Q: What does r2SCAN meta-GGA give for intermetallic DyZn2 in Imma, #74?
A: The energy below which phonons contribute half of the electrical resistivity at 77 K is 10 meV.

Task: estimate the r2SCAN meta-GGA result for Na4Ga3Si3O12Cl sodalite.
Answer: elastic modulus c11 85.6 GPa, elastic modulus c12 47.6 GPa and elastic modulus c44 30.0 GPa

Task: estimate the r²SCAN+U and HSE06 result for SrNi2V2O8 in I41cd.
Answer: ε(0) 12

Task: estimate the r2SCAN meta-GGA result for Fe6Ga5 in C2/m (at 600 K) (remark: metallic, and in good metals electrons carry most of the heat; the lattice part leaves out scattering by electrons, so may be too high).
Answer: lattice component of thermal conductivity (κl) 1.4 W m⁻¹ K⁻¹, monoisotopic lattice thermal conductivity 1.4 W m⁻¹ K⁻¹, lattice thermal conductivity κL for 100 nm grains 1.3 W m⁻¹ K⁻¹, lattice thermal diffusivity 0.45 mm²/s, CV 3.09 MJ/(m³ K) and heat-capacity-weighted relative anharmonic linewidth (% of phonon frequency) 5.1

Q: What does HSE06 + spin-orbit coupling give for n-type carriers in Te2O3F2 in P-1, #2?
A: The Seebeck coefficient at 900 K and a carrier concentration of 1e+18 cm⁻³ is -724 uV/K, the Seebeck coefficient at 900 K and a carrier concentration of 1e+19 cm⁻³ is -526 uV/K, the Seebeck coefficient at 900 K and a carrier concentration of 1e+20 cm⁻³ is -330 uV/K and the Seebeck coefficient at 900 K and a carrier concentration of 1e+21 cm⁻³ is -145 uV/K.

Q: What does HSE06 + spin-orbit coupling give for n-type carriers in AgCuGeSe3 in Cc, #9?
A: The Seebeck coefficient at 900 K and a carrier concentration of 1e+18 cm⁻³ is -179 uV/K, the Seebeck coefficient at 900 K and a carrier concentration of 1e+19 cm⁻³ is -182 uV/K and the Seebeck coefficient at 900 K and a carrier concentration of 1e+20 cm⁻³ is -114 uV/K.

Task: estimate the r2SCAN meta-GGA result for the strontium calcium oxide Sr3CaO4 in Pm-3m, #221.
Answer: frequency of the strongest IR mode 263 1/cm, IIR of the strongest band 2264 km/mol, total intensity of the IR-active modes 5182 km/mol and largest ωLO among the polar modes 494 1/cm

Q: What does r²SCAN+rVV10 give for Ba4Fe2S4I5 in I4/m?
A: The magnetization M is 0.0 μ_B/atom.

Task: estimate the HSE06 hybrid DFT result for Sr2MnSbO6 in I4/m, #87.
Answer: ε∞ 4.28, refractive index n 2.07, n_max − n_min 0.075, sub-bandgap reflectance 0.121 and electronic polarizability 15.6 Å³ per formula unit

Q: What does r2SCAN meta-GGA give for BiCuZrS4 in Imma (remark: without LO-TO splitting)?
A: The highest Γ-point phonon frequency is 337 1/cm.

Q: What does r²SCAN + spin-orbit coupling give for electrons in SrSnS2 in P21/c?
A: The Seebeck coefficient at 300 K and a carrier concentration of 1e+18 cm⁻³ is -463 uV/K, the Seebeck coefficient at 300 K and a carrier concentration of 1e+19 cm⁻³ is -270 uV/K, the Seebeck coefficient at 300 K and a carrier concentration of 1e+20 cm⁻³ is -113 uV/K and the Seebeck coefficient at 300 K and a carrier concentration of 1e+21 cm⁻³ is -30 uV/K.

Q: What does r2SCAN meta-GGA give for the sodium palladium carbide Na2PdC2 in P-3m1, #164?
A: The average vibrational frequency of the sodium atoms is 155 1/cm, the average vibrational frequency of the palladium atoms is 130 1/cm and the average vibrational frequency of the carbon atoms is 620 1/cm.

Task: estimate the r²SCAN+rVV10 result for ZnInAsTe in R3m, #160 (calculated at 600 K).
Answer: median mean free path (MFP) of heat-conducting phonons 88 nm, median speed of heat-carrying phonons 2.1 km/s and median phonon scattering time for heat-carrying modes 44 ps

Q: What does r²SCAN + spin-orbit coupling give for the lithium barium magnesium silicide Li2BaMg2Si2 in R-3m, #166 (remark: The undoped crystal's own electrons and holes change the coefficient by 10 μV/K or more up to 10²⁰ per cm³ at 300 K, up to 10²⁰ at 600 K and up to 10²⁰ at 900 K, and the second set's often at heavier doping and lower temperature too. Those values, of which some even have their sign reversed, hang on the overlap, and on giving electrons and holes the same relaxation time. r2SCAN can close a real gap. HSE06 gives these bands no gap)?
A: The intrinsic Seebeck coefficient at 300 K with DOS scattering is -12 uV/K, the intrinsic Seebeck coefficient at 600 K with DOS scattering is -16 uV/K and the intrinsic Seebeck coefficient at 900 K with DOS scattering is -19 uV/K.

Q: What does r2SCAN meta-GGA give for Co3InSnS2 in R-3m (at 600 K)?
A: The grain-interior phonon thermal conductivity parallel to a at 100 nm grain size is 2.6 W m⁻¹ K⁻¹, the lattice thermal conductivity along the b axis within a single 100 nm grain is 2.6 W m⁻¹ K⁻¹ and the lattice thermal conductivity κL of an individual 100 nm crystallite along the c axis is 1.4 W m⁻¹ K⁻¹.

Task: estimate the r2SCAN meta-GGA result for MgP2 in P43212.
Answer: ε∞ 6.88, ionic dielectric constant ε_ion 1.72, refractive index n 2.62, n_max − n_min 0.194, sub-bandgap reflectance 0.201 and electronic polarizability 10.9 Å³ per formula unit